Calculated properties

When a full inhibitor layer of hexamethyldisilazane (bound by SiMe3(NHSiMe3) → Si2C6H18N* + ½ H2) on bare (100) face of TiN (surface cell area 1.78 nm², 1.7 molecules nm⁻²) is calculated with r2SCAN+rVV10 (remark: this method missed its lab check on layers' densities and losses; its electronic state is in doubt), the average reaction energy per molecule is -1.19 eV and the reaction energy for re-adsorption of the most weakly bound molecule is -1.33 eV.
When a full inhibitor layer of aniline (bound by aniline → C6H6N* + H*, opening a bond of the surface) on OH/H-terminated Si(100)-(2×1) (one of each per dimer, all OH on the same side of the dimer row) (surface cell area 1.18 nm², 2.5 molecules nm⁻²) is calculated with ωB97M-V//r2SCAN+rVV10 (remark: r2SCAN+rVV10 missed its lab check on layers' densities and losses; this layer may not form), the average reaction energy per molecule is -1.00 eV and the reaction energy for re-adsorption of the most weakly bound molecule is -0.81 eV.
We ran r2SCAN+rVV10 on a full inhibitor layer of N,N-dimethylaniline (bound by PhNMe2 → C8H10N* + ½ H2) on bare Mo(110) surface (surface cell area 1.54 nm², 2.0 molecules nm⁻²) (remark: this method missed its lab check on layers' densities and losses) and found that its average reaction energy per molecule is -3.11 eV and its reaction energy for re-adsorption of the most weakly bound molecule is -2.73 eV.
We ran HSE06-D3(BJ)//r2SCAN+rVV10 on a full inhibitor layer of trimethoxy(phenyl)silane (bound by SiPh(OMe)3 + H* → SiC8H11O2* + CH4O) on amorphous Al2O3 with 7.2×10¹⁴ OH/cm² (surface cell area 1.11 nm², 2.7 molecules nm⁻²) (remark: r2SCAN+rVV10 missed its lab check on layers' densities and losses; one patch of a glass that a learned potential made; sensitive to the site; the full layer is bonded otherwise than a lone molecule; the slab has a lower form) and found that its average reaction energy per molecule is -0.98 eV and its reaction energy for re-adsorption of the most weakly bound molecule is -0.82 eV.
When a full inhibitor layer of (dimethylamino)dimethyl(3,3,3-trifluoropropyl)silane (bound by SiMe2(C2H4CF3)(NMe2) → SiC7H15NF3* + ½ H2) on bare Ru(0001) surface (surface cell area 1.57 nm², 1.9 molecules nm⁻²) is calculated with RPBE//r2SCAN+rVV10 (remark: r2SCAN+rVV10 missed its lab check on layers' densities and losses), the average reaction energy per molecule is 1.31 eV and the reaction energy for re-adsorption of the most weakly bound molecule is 1.77 eV.
We ran optB88-vdW//r2SCAN+rVV10 on a full inhibitor layer of (dimethylamino)trimethylsilane (bound by SiMe3(NMe2) + H* → SiC3H9* + C2H7N) on W native oxide, modeled as a-WO3 with 4.1 OH/nm² (surface cell area 1.46 nm², 2.7 molecules nm⁻²) (remark: r2SCAN+rVV10 missed its lab check on layers' densities and losses; one patch of a glass that a learned potential made; sensitive to the site) and found that its average reaction energy per molecule is -1.06 eV and its reaction energy for re-adsorption of the most weakly bound molecule is -0.64 eV.
We ran optB88-vdW//r2SCAN+rVV10 on a full inhibitor layer of benzoic acid (bound by PhCOOH → C7H5O2* + ½ H2) on bare W(110) surface (surface cell area 1.48 nm², 2.0 molecules nm⁻²) (remark: r2SCAN+rVV10 missed its lab check on layers' densities and losses) and found that its average reaction energy per molecule is -3.90 eV and its reaction energy for re-adsorption of the most weakly bound molecule is -4.06 eV.
When a full inhibitor layer of benzenethiol (bound by PhSH → C6H5S* + ½ H2) on bare Cu(111) surface (surface cell area 1.48 nm², 5.4 molecules nm⁻²) is calculated with rev-vdW-DF2//r2SCAN+rVV10 (remark: r2SCAN+rVV10 missed its lab check on layers' densities and losses; the full layer is bonded otherwise than a lone molecule), the average reaction energy per molecule is -1.16 eV and the reaction energy for re-adsorption of the most weakly bound molecule is -0.94 eV.